GGA-PBEsol run on HfMoSi₄C₆ (Pmm2, No. 25) finished: bulk modulus B0 = 210 GPa
HSE run on Ba2NaAuO4 (P4/mmm) finished: bulk modulus B0 = 83 GPa
SevenNet-l3i5 (machine-learned potential) run on Hf₅NbPd₂ (I4/mmm, No. 139) finished: bulk modulus B0 = 137 GPa
r2SCAN+D3(BJ) run on TiSn₂Se₆ (R3̄, No. 148) (remark: doubtful: it relaxed to a cell whose proportions differ from the given one's by over 8%) finished: bulk modulus B0 = 32 GPa
GGA-PBEsol run on As2CuO4 (P4/ncc) (remark: not the ground state) finished: bulk modulus B0 = 70 GPa
PET-OMAD-S (machine-learned potential) run on YNiC₂ (Amm2, No. 38) finished: bulk modulus B0 = 166 GPa
PET-OMat-S (machine-learned potential) run on LiCd₂GaS₄ (I4̄2m, No. 121) finished: bulk modulus B0 = 47 GPa
GGA-PBEsol run on Zr₂NbB₆ (P6/mmm, No. 191) finished: bulk modulus B0 = 266 GPa
GFN1-xTB (tight binding) run on Pb₅SeTe₄ (C2/m, No. 12) finished: bulk modulus B0 = 95 GPa
PET-OMat-S (machine-learned potential) run on YPt₃P (P4mm, No. 99) finished: bulk modulus B0 = 159 GPa
GGA-PBEsol run on Sc₄GaN₅ (Immm, No. 71) finished: bulk modulus B0 = 213 GPa
PET-OMat-S (machine-learned potential) run on LiTiPtAl (F-43m) finished: bulk modulus B0 = 135 GPa
HISS run on K₂LiBi (Cmcm, No. 63) finished: bulk modulus B0 = 14 GPa
GGA-PBEsol run on Ag₂PdPt₅ (Amm2, No. 38) finished: bulk modulus B0 = 224 GPa
PET-OMAD-S (machine-learned potential) run on B2 LuZn (Pm3̄m, No. 221) finished: bulk modulus B0 = 74 GPa
MACE-MPA-0 (machine-learned potential) run on Ta₂NbWCu₂ (Cmmm, No. 65) (remark: doubtful: the cell is unstable against strain in DFT) finished: bulk modulus B0 = 184 GPa
GGA-PBEsol run on Cu2HgSiSeS3 (Cm) finished: bulk modulus B0 = 80 GPa
PET-OMat-S (machine-learned potential) run on CdHg₄Zn₃Se₈ (R3m, No. 160) finished: bulk modulus B0 = 46 GPa
SevenNet-0 (machine-learned potential) run on TaNbRu₄Cu₂ (I4/mmm, No. 139) finished: bulk modulus B0 = 234 GPa
GGA-PBEsol run on Hf₂Al (P6₃/mmc, No. 194) finished: bulk modulus B0 = 119 GPa
GGA-PBEsol run on Ru₂GaP (P4/mmm, No. 123) finished: bulk modulus B0 = 251 GPa
r²SCAN run on BaAu₂SnS₂Se₂ (C2, No. 5) finished: bulk modulus B0 = 29 GPa
PET-MAD-S 1.6+D3(BJ) (machine-learned potential) run on Ca₄SeSF₄ (Cmmm, No. 65) finished: bulk modulus B0 = 66 GPa
r²SCAN run on Ga₃AlP₂Sb₂ (Cmm2, No. 35) finished: bulk modulus B0 = 67 GPa